Simulation summary

transition-state theory on r2SCAN+rVV10 gives bis(ethylcyclopentadienyl)ruthenium adsorbed on a full inhibitor layer of benzaldehyde (bound by benzaldehyde → C7H5O* + ½ H2; 2.5 per nm²), less one molecule per cell, on clean Ru(0001) (cell footprint 1.57 nm², gas pressure set to 10 Pa) (remark: not checked against measurements; with estimated vibrations) a base-10 logarithm of the equilibrium fractional coverage of the intact adsorbate at 250 °C, without reactions of -3.3.

r2SCAN+rVV10 predicts that an adatom of Au on free-standing monolayer MoS2 (2H) under 2% biaxial compression (remark: not checked against measurements) has a binding energy of the free neutral atom to the sheet (positive if bound) of 1.03 eV.

r²SCAN gives tetragonal ZrO2 (P42/nmc) whose cation sites are 3.12% Y and 3.12% Ga and whose O sites are 1.56% vacant for charge compensation (fully relaxed, single Zr30YGaO63 SQS) (remark: not checked against measurements) a shortest cell edge in the pseudocubic setting of 5.096 Å, an intermediate pseudo-cubic cell parameter of 5.099 Å and a length of the longest pseudocubic cell edge of 5.211 Å.

B3LYP-D4/C-PCM gives the second intermediate in the aqueous cleavage of the Ga-P bond of Ga(OH)2(H2O)-PH2 (a cluster model of GaP) by HF (6 further explicit waters, etchant at 1 mol/L, a path on which the metal first binds the new group; at this point: with the bond whole and a new group other than water on the metal) a r(Ga–P_leaving) of 2.695 Å, a new Ga–F bond length of 1.883 Å and an angle between the newly formed bond and the leaving-group bond of 82 °.

scalar-relativistic MP2 predicts that the Fe + Te system (two neutral atoms in free space) (lowest-energy spin-unrestricted solution found) (remark: less sure, as one determinant describes the pair poorly; unlike r2SCAN's) has a 2M_S at R = 1.1 Å of 0.00 and a 2M_S at R = 1.2 Å of 0.00.

PBEsol + Boltzmann transport with a constant relaxation time gives orthorhombic CoWB (space group #62) (r2SCAN-optimized geometry with lattice parameters b < a < c) (remark: the same calculation in r2SCAN missed its lab check on Hall coefficients for a constant mean free path) a weak-field ordinary Hall coefficient at 295 K with the magnetic field along the a axis of 5.88 ×10⁻¹⁰ m³/C, a weak-field ordinary Hall coefficient at 295 K with the magnetic field along the b axis of 6.97 ×10⁻¹⁰ m³/C, an ordinary Hall coefficient R0 in the low-field limit (T = 295 K, H ∥ c, negative for electrons) of -16.5 ×10⁻¹⁰ m³/C and an ordinary Hall effect (OHE) coefficient averaged over orientations at 295 K (weak field, negative for electrons) of -1.22 ×10⁻¹⁰ m³/C.

HSE06 ΔSCF on r2SCAN+rVV10 geometries predicts that an N atom (in C10H31N5Ta; bonded to H, 2 C and Ta; donating an H bond to O) of reacted Ta(NMe2)5 (turned into C10H31N5Ta (with H from the slab, on O)) on OH-terminated amorphous Al2O3 (7.2 OH nm⁻²) (surface coverage 0.45 nm⁻²) (remark: not checked against measurements; one small patch, and a learned potential made the glass; the surface is metastable, as it has a lower form; other products may be lower) has a core-level N 1s binding-energy shift (relative to N bonded to 2 C and Ta in gaseous Ta(NMe2)5, the mean over its unlike such atoms) of 1.70 eV.

LAK + Boltzmann transport with a constant mean free path gives orthorhombic InLi2 (space group #63) (r2SCAN cell and atomic positions, with b > a > c) (remark: the same calculation in r2SCAN missed its lab check) a nH(295 K) from the magnitude of the mean Hall coefficient of 2.50 ×10²² cm⁻³ and a Hall mobility at 295 K normalized to a 1 nm mean free path of 1.63 cm²/(V s).

harmonic transition-state theory on optB88-vdW//rev-vdW-DF2 gives the dissociation step *CoO(CH2CHCH2) → *CoO + *CH2CHCH2 on the (0001) facet of Co (remark: the same calculation in rev-vdW-DF2 missed its lab check on barriers) a log10 of the forward rate coefficient in s⁻¹ at 200 °C of 5.2, a log10 of the forward rate coefficient in s⁻¹ at 300 °C of 6.5, a log10 of the forward rate coefficient in s⁻¹ at 400 °C of 7.5 and a log10 of the site-normalized backward rate constant in s⁻¹ at unit coverages, 300 °C of 9.2.

LAK ΔSCF on r2SCAN geometries gives an In atom (neighbours O at 2.09, 2.12, 2.20 and 2.27 Å; H at 1.82 Å; nearest metal Zn at 3.02 Å; 1.82 Å from the defect) at interstitial H (charge -1; as H on metal; nearest metals In at 1.8 Å, In at 2.0 Å, Ga at 2.7 Å, Zn at 2.7 Å and Zn at 3.0 Å) in InGaZnO4 in the amorphous state (remark: not checked against measurements; a learned potential made the glass; usually not the lowest form at this charge; includes a lasting rearrangement of the glass; without the cell's charged background, about 0.2 eV higher per unit of positive charge) an In 3d XPS binding energy shift vs. the mean over In atoms in the defect-free film of 0.24 eV.

r²SCAN gives an O atom (bonded to 2 In and 1 Ga; 3.72 Å from the defect) at interstitial H (charge -1; as a hydroxyl; nearest metals In at 2.6 Å, In at 2.6 Å, In at 2.7 Å, Ga at 2.8 Å and In at 2.8 Å) in a-InGaZnO (In:Ga:Zn = 2:2:1) (remark: such values missed their lab check; a learned potential made the glass; it may ionize in a larger cell; metals trap two of the electrons, and in HSE06 such forms are almost never as stable as charge +1) a ¹⁷O C_Q of 4.24 MHz and an electric field gradient asymmetry parameter of 0.20.

r2SCAN with HSE06 band edges gives a Hf(Dy) center in cubic Dy2O3 (Wyckoff 8a site, 6-fold coordinated by O, mean neighbour distance 2.28 Å) (remark: a lower state may be missing; a charge may not be stable; a further charge may be stable; this method missed its lab check) a q_max (stable charge states) of 1 e and a q_min (lowest stable charge state) of -1 e.

r2SCAN+rVV10 predicts that substitutional H on the Se site in a freestanding pentagonal PdSe2 monolayer (remark: such values missed their lab check) has a (+/0) CTL above the VBM of 0.47 eV, a donor ionization energy (+/0) of 1.14 eV, an ε(+1/0) vs. vacuum of -5.15 eV, an acceptor ionization energy (0/−) of 0.84 eV, a (0/−) CTL below the CBM of 0.77 eV and an ε(0/-1) vs. vacuum of -4.77 eV.

PBEsol (partly with r2SCAN force constants) + T-matrix and Boltzmann transport gives interstitial Na in wurtzite AlN (space group P63mc) (charge +1, no free-carrier scattering, 1e20 defects/cm³, averaged over directions) (remark: the same calculation in r2SCAN missed its lab check on dopants that give free carriers; the defect's scattering is probably a little low) a κL reduction at 300 K of 39 % and an increase in thermal resistivity at 300 K of 2.0 m K/kW.

r2SCAN+rVV10 predicts that the reaction SiH3* + H* → SiH4(g) (recombinative desorption) at an adatom and the nearest rest atom (N-SiH3 and Ga-H) on otherwise H-covered GaN(0001)-2×2 with N adatoms (1.05 nm² cell) (remark: this method missed its lab check on barriers) has a forward activation energy of 3.04 eV, an activation energy of the reverse reaction starting from the adsorbed products of 0.03 eV and an overall barrier height, largest energy difference between any state and a later, higher one, counting desorption of 3.55 eV.

ωB97M-V without VV10//ωB97X-D3(BJ) gives gaseous MgCl(OtBu) (name: (tert-butoxo)chloromagnesium) an electric dipole moment of 1.81 D.

r²SCAN predicts that a nearest-neighbor Si(In)–Al(In) pair in bixbyite In2O3 (defect charge +1, sites: In (6 × O at 2.18 Å) and In (6 × O at 2.13–2.23 Å)) has a net atomic charge from Bader analysis for one O atom 2.7 Å from the center of the defect of -1.39 e, a net atomic charge from Bader analysis for one O atom 3.2 Å from the center of the defect of -1.27 e, a net atomic charge from Bader analysis for one In atom 3.4 Å from the center of the defect of 1.93 e, a net atomic charge from Bader analysis for one O atom 3.4 Å from the center of the defect of -1.39 e, a net atomic charge from Bader analysis for one O atom 3.5 Å from the center of the defect of -1.48 e and a partial charge q from Bader analysis of one O atom 3.6 Å away from the defect center, the lower in signed value of 2 types there of -1.41 e.

RPBE//rev-vdW-DF2 predicts that the cubic AlNi (1 1 1) surface (space group #221) (outer planes as cut: Ni/Al/Ni/Al at depths of 0.0/0.8/1.7/2.5 Å) (remark: not checked against measurements) has a specific surface energy (at mid-range chemical potentials) of 1.9 J m-2.

B2GP-PLYP-D3(BJ)//ωB97X-D3(BJ) predicts that the gas-phase dissociation AuMe(PMe3) → AuMe + PMe3 (remark: not checked against measurements) has a bond cleavage energy at 0 K of 2.10 eV.

r²SCAN predicts that Si3Ge (P-4m2) with Al on 2.08% of the Ge sites (2.5×10²⁰ cm⁻³) (ordered alloy, periodic array of neutral dopants, at the undoped r2SCAN lattice) (remark: not checked against measurements) has a SOC correction to EV − EF in a rigid-band model of the pristine host at equal hole density of 0.035 eV.

HSE06 ΔSCF on r2SCAN geometries gives an O atom (neighbours Ga at 1.87 Å (which has 4 O), In at 2.09 Å (6 O), Zn at 2.12 Å (4 O), In at 2.29 Å (6 O); 3.66 Å from the defect) at interstitial H (charge -1; as H on metal; nearest metals Ga at 1.6 Å, Zn at 2.1 Å, Ga at 2.6 Å, Zn at 2.7 Å and Ga at 3.1 Å) in a-InGaZnO (In:Ga:Zn = 1:1:2) (remark: not checked against measurements; a learned potential made the glass; usually not the lowest form at this charge; without the cell's charged background, about 0.2 eV higher per unit of positive charge) an O 1s XPS binding energy shift vs. the mean over O atoms in the defect-free film of -0.04 eV.

PBE0-D3(BJ)//ωB97X-D3(BJ) gives the gas-phase electron-impact dissociative ionization WO2(OH)2 + e⁻ → O⁺ + WO(OH)2 + 2e⁻ (remark: not checked against measurements) a thermochemical threshold at 0 K of 20.84 eV.

PBE0-D3(BJ)//ωB97X-D3(BJ) gives the gas-phase dissociative ionization e⁻ + HMe-amd → CH3NCCH3 + NHMe⁺ (rearranged) + 2 e⁻ (parent molecule: N,N'-dimethylacetamidine) a thermochemical threshold at 0 K of 9.92 eV.

RPBE on rescaled r2SCAN geometries gives a freestanding 1.17 nm (001) film of tetragonal MoSi2 (space group #139) (9 atomic layers, Si termination top and bottom, bulk-truncated d12(Si–Mo) = 1.29 Å, ordered H adatoms (9.7 nm⁻²) on the top face only, 300 K, I ∥ [010]) (remark: not checked against measurements) a Sharvin conductance per unit width of 5.52 G₀/nm, a ballistic conductance per unit cross-sectional area of 0.361 ×10¹⁵ S/m², a specific ballistic conductance (G/A) divided by its bulk value of 3.24, a conductivity normalised by its bulk value at the same constant τ of 2.06 and a ballistic conductance relative to the clean film along the same crystal direction of 1.52.

r2SCAN+rVV10 predicts that a surface Ti atom (bonded to 5 O, and to Cl of the adsorbate; 0.6 Å below the adsorbate-free surface's top heavy atom) beside the adsorbed product of the step MoO2Cl2 → MoO2Cl* + Cl* on bare anatase TiO2(101) (coverage 0.86 per nm²) (remark: the product may have lower forms) has a minimum bond distance r_min(Ti–O) of 1.88 Å, a maximum bond distance r_max(Ti–O) of 2.24 Å and a length of the Ti-Cl bond to the adsorbed species of 2.25 Å.

r²SCAN gives a Ga atom (neighbours O at 1.79, 1.84 and 1.85 Å; nearest metal Zn at 2.94 Å; 1.78 Å from the defect) with the most spin in its sphere at an O vacancy (charge +1; the missing O was bonded to 1 Ga and 2 Zn; nearest metals Ga at 1.8 Å, Zn at 1.9 Å, Zn at 2.0 Å, Zn at 3.2 Å and Ga at 3.2 Å) in a-GaZnO (Ga:Zn = 1:5) (remark: not checked against measurements; a learned potential made the glass; this method's Ga and In couplings were 30 to 70% too small in two measured radicals; the isotropic part lacks core polarization; this form is never the stable one in HSE06) an isotropic hyperfine parameter for ⁶⁹Ga of 525 MHz, a ⁶⁹Ga principal hyperfine coupling (smallest in magnitude) of 483 MHz, a ⁶⁹Ga hyperfine principal value (intermediate in magnitude) of 484 MHz and a largest-magnitude principal component of the gallium-69 hyperfine interaction of 609 MHz.

r2SCAN+rVV10 gives the removal of one surface atom as GaCl3(g) on Cl-substituted β-Ga2O3(010) (rearranged, initially clean, 7.3 O replaced per nm², 2 Cl per replaced O) (cell area 1.37 nm²) (remark: not checked against measurements; a rebuilt layer, which a real surface needn't reach; an upper bound) a lowest-energy removal cost among the sites examined, any ligands taken off the surface of 1.12 eV.

r²SCAN predicts that an O atom (bonded to 1 In, 1 Ga and 1 Zn; 2.58 Å from the defect) at interstitial H (charge -1; as H on metal; nearest metals Ga at 1.5 Å, Ga at 2.7 Å, In at 2.8 Å, Ga at 3.0 Å and Ga at 3.0 Å) in a-InGaZnO (In:Ga:Zn = 1:2:1) (remark: not checked against measurements; a learned potential made the glass; usually not the lowest form at this charge; includes a lasting rearrangement of the glass; without the cell's charged background, about 0.2 eV higher per unit of positive charge; with the core hole its sign may differ) has an initial-state oxygen 1s core-electron binding energy minus its mean value in the film without defects of -0.07 eV and an initial-state chemical shift of the O 1s XPS binding energy from the same atom's defect-free value of 0.05 eV.

rev-vdW-DF2 gives NH3 on Ir(111) (remark: this method missed its lab check) an Ead (negative = bound) of -1.30 eV.

r2SCAN-D4//ωB97X-D3(BJ) gives gaseous Ru(OH)3 (name: trihydroxoruthenium) an electronic spin-state splitting E_quartet − E_doublet of 0.36 eV.

RPBE + harmonic transition-state theory on rescaled r2SCAN geometries and vibrations gives H(i) migration in hexagonal AlTi2C (space group #194) (tunneling neglected, along the fastest diffusion direction, which lies in the (001) plane) (remark: not checked against measurements) a log₁₀ D (D in m²/s) at 100 °C of -10.5, a log₁₀ D (D in m²/s) at 400 °C of -8.7, a log₁₀ D (D in m²/s) at 800 °C of -7.8, an Arrhenius activation energy Ea of diffusion at 400 °C of 0.30 eV and a base-10 logarithm of the Arrhenius prefactor for diffusion in m²/s at 400 °C of -6.4.

ωB97M-V//ωB97X-D3(BJ) predicts that the gas-phase dissociation Al(nBu)Cl2⁺ → AlCl2 + nBu⁺ (rearranged) (remark: not checked against measurements) has a 0 K dissociation energy of 1.30 eV.